compound & space group & system & method & median free path of the heat carriers [nm] & median heat-carrier speed [km s⁻¹] & median phonon scattering time for heat-carrying modes [ps] \\
\hline
AgMgPt2O6 & Cmmm & 300 K & r2SCAN meta-GGA & 59 & 2.9 & 19 \\
MnNbO3 & P-1 & at 300 K & r2SCAN+U & 40 & 3.3 & 10 \\
PrPS & Pnma & 300 K & r2SCAN meta-GGA & 40 & 2.6 & 14 \\
Ba2SeF2 & I4/mmm & 600 K & r2SCAN+rVV10 & 6.8 & 1.9 & 3.7 \\
KLiSe & P4/nmm & at 300 K & r2SCAN meta-GGA & 15 & 2.1 & 6.9 \\
sulvanite-type Cu3TaSe4 & P-43m & 600 K & r2SCAN meta-GGA & 68 & 1.8 & 35 \\
RbNbOBr4 & C2 & 300 K & r2SCAN+rVV10 & 5.9 & 1.8 & 2.7 \\
YSiBO5 & P3_1 & 300 K & r2SCAN meta-GGA & 18 & 3.8 & 5.2 \\